First-principles data

We ran DFT (r2SCAN) on Ba(NO3)Cl (space group Pnma) and found that its constant-volume specific heat capacity at 298 K is 0.458 J/(g K).
We ran r2SCAN+rVV10 on orthorhombic Sr2ZnBiSb (space group Cmc21) and found that its constant-volume specific heat capacity at 298 K is 0.213 J/(g K).
When monoclinic Li2TeO3 (space group C2/c) is calculated with r2SCAN+rVV10, the constant-volume specific heat capacity at 298 K is 0.582 J/(g K).
We ran r2SCAN+rVV10 on monoclinic BaFe2Se3 (space group Pm) and found that its constant-volume specific heat capacity at 298 K is 0.293 J/(g K).
We ran DFT (r2SCAN) on orthorhombic CuAl2Si2O7F2 (space group Pnma) and found that its constant-volume specific heat capacity at 298 K is 0.696 J/(g K).
When monoclinic KUO3I (space group P21/m) is calculated with DFT (r2SCAN), the constant-volume specific heat capacity at 298 K is 0.281 J/(g K).
We ran DFT (r2SCAN) on usovite (Ba2CaMgAl2F14) and found that its constant-volume specific heat capacity at 298 K is 0.620 J/(g K).
We ran DFT (r2SCAN) on orthorhombic Rb2Co3S4 (space group Ibam) and found that its constant-volume specific heat capacity at 298 K is 0.437 J/(g K).